bixbyite In2O3 (Ia-3), W on In's site next to a vacancy of In, charge 0, on the In site with 6 O at 2.18 Å and the In site with 6 O at 2.13 to 2.23 Å; r²SCAN (remark: such values missed their lab check, which had only other elements); initial-state In 3d BE shift vs. pristine bulk (one atom, 2.9 Å from defect center): 0.09 eV; initial-state In 3d BE shift vs. pristine bulk (one atom, 3.0 Å from defect center): 0.06 eV; initial-state In 3d BE shift vs. pristine bulk (one atom, 3.2 Å from defect center): 0.36 eV; initial-state In 3d core-level shift (CLS) in binding energy vs. pristine bulk, mean over 2 atoms 4.4 Å from the defect centre: -0.53 eV; initial-state In 3d BE shift vs. pristine bulk (one atom, 5.0 Å from defect center): -0.61 eV
InGaZnO4 (P2/m), Al on Zn's site next to a vacancy of In, Ga and Zn ordered in rows, charge -2, on the In site with 6 O at 2.15 to 2.21 Å; r²SCAN (remark: such values missed their lab check, which had only other elements); initial-state In 3d BE shift vs. pristine bulk (one atom, 2.8 Å from defect center): -0.85 eV; initial-state In 3d core-level shift (CLS) in binding energy vs. pristine bulk, mean over 2 atoms 3.6 Å from the defect centre: -0.84 eV; initial-state In 3d core-level shift (CLS) in binding energy vs. pristine bulk, mean over 2 atoms 4.4 Å from the defect centre: -0.97 eV